Computed values

[r²SCAN] CsSrBr3 (Pnma, no. 62): net magnetic moment μ = 0.0 μB/atom
[GGA-PBE] Al3BC (P63/mmc): net magnetic moment μ = 0.0 μB/atom
[GGA-PBE] Ta2Os (I4/mmm): density ρ = 18.14 g/cm^3, formation energy with respect to competing phases = 40 meV per atom, cohesive energy = 8.51 eV/atom, density of states at the Fermi level = 0.70 per eV per atom
[r²SCAN] La4Fe2As3O4 (I4/mmm, no. 139): net magnetic moment μ = 0.0 μB/atom
[GGA-PBE] Lu2RuC2 (Pnma, no. 62): density ρ = 10.45 g/cm^3, formation energy with respect to competing phases = -14 meV per atom, cohesive energy = 6.52 eV/atom, density of states at the Fermi level = 0.72 per eV per atom
[r2SCAN+U] RbAcV2O6 (P4/mmm, no. 123): atomic volume = 16 Å^3/atom
[GGA-PBE] AlCrF6 (Fm-3m, no. 225): density ρ = 3.06 g/cm^3, formation energy with respect to competing phases = 21 meV per atom, cohesive energy = 4.88 eV/atom
[a study of an altermagnet's splitting in HSE06 (with r2SCAN's k-mesh correction)] La2Cu2O5 (I4_1/amd, no. 141) (remark: from a coarse k-mesh): mean AM spin splitting at the HSE06 level = 0.023 eV
[HSE] Sr3Al2P4 (C2/c, no. 15): calculated Eg = 2.0 eV
[HSE] LuMgV2O6 (P1, no. 1): calculated lowest direct bandgap = 2.11 eV, density ρ = 6.21 g/cm^3
[r²SCAN] Ba3PtSn (Pnma): density ρ = 5.73 g/cm^3, formation energy with respect to competing phases = 34 meV per atom, cohesive energy = 3.79 eV/atom
[r2SCANh] MgBe2H6 (C2): calculated lowest direct bandgap = 6.72 eV, density ρ = 0.95 g/cm^3, formation energy with respect to competing phases = 24 meV per atom